Computed values

crystal & space group & theory & optical absorption edge at 1 μm⁻¹ (direct transitions only) [eV] & calculated absorption onset relative to the band gap [eV] & optical absorption edge at 10 μm⁻¹ (direct transitions only) [eV] & α$_{dir}$(589 nm) [per μm] & ideal PCE at 0.5 μm absorber thickness (direct transitions only) [%] \\
\hline
NaPH$_2$ & C2/c & r²SCAN shifted to the HSE06 gap & 3.25 & 0.16 & 3.50 & 0.00 & 2.4 \\
KCeCO$_7$P & P2$_1$ & r²SCAN shifted to the HSE06 gap & 2.86 & 0.05 & 3.46 & 0.00 & 5.5 \\
CeCaRbCl$_6$ & P$\bar{3}$1c & r²SCAN+U shifted to the HSE06 gap & 6.36 & 1.51 & 7.97 & 0.00 & 0.0 \\
PuLi$_2$RbI$_6$ & R3 & r²SCAN+rVV10 shifted to the HSE06 gap & 3.13 & 0.38 & 5.08 & 0.00 & 2.8 \\
Nb$_2$TiO$_7$ & P1 & r²SCAN shifted to the HSE06 gap & 4.09 & 0.45 & 4.60 & 0.00 & 0.0 \\
Ag1 Cl8 In2 Tl1 & R$\bar{3}$ & r²SCAN+rVV10 shifted to the HSE06 gap & 4.40 & 0.36 & 4.79 & 0.00 & 0.0 \\
LiNaRb$_2$O$_2$ & Ibam & r²SCAN+rVV10 shifted to the HSE06 gap & 4.12 & 0.07 & 4.86 & 0.00 & 0.0 \\
C$_{14}$H$_{14}$O$_2$S & Pc & r²SCAN+rVV10 shifted to the HSE06 gap & 4.84 & 0.05 & 4.89 & 0.00 & 0.0 \\